First-principles data

When Mn2Ag2AsS6 (C2/m) (ordered C2/m structure with 56% unlike-atom pairs) is calculated with PBEsol+DMFT, the theoretical bandgap is 0.00 eV.